Computed values

Task: estimate the r2SCAN result for Ba8Pd8O23 (space group P-1).
Answer: ρ_calc 6.42 g/cm³, decomposition energy ΔEd (compound minus competing phases) 32 meV atom⁻¹ and cohesive energy 4.58 eV/atom

Q: What does r2SCAN give for the (11-1) Al6ZnOs4Si surface (space group No. 5) (remark: may be polar)?
A: The surface energy per unit area is 2.24 J/m2.

Q: What does r2SCAN give for PtMn4B4 (space group No. 71)?
A: The cell volume per atom is 9.5 Å^3/atom.

Q: What does r2SCAN give for CsSc4Zr3N8 (space group R-3m)?
A: The shear modulus μ is 112 GPa and the Young modulus is 278 GPa.

Q: What does HSE06 give for 1:2 ordered perovskite Ta2CoBa3O9?
A: The calculated E_gap is 3.53 eV.

Q: What does r2SCAN give for La5Si4 (space group No. 62)?
A: The ρ_calc is 5.25 g/cm³, the decomposition energy ΔEd (compound minus competing phases) is 9 meV atom⁻¹, the cohesive energy is 5.02 eV/atom and the electronic density of states at the Fermi level N(EF) is 0.35 per eV per atom.
In the lab, La5Si4 (P41212) shows a density of 5.372 g/cm³ (X-ray).

Task: estimate the r²SCAN+rVV10 result for the (321) BiGa15Sb16 surface (space group No. 217) (remark: perhaps lowered by a distortion).
Answer: surface energy per unit area 0.71 J/m2

Task: estimate the r2SCAN result for Ca4MgTe3Se2 (space group Immm).
Answer: cell volume per atom 28.7 Å^3/atom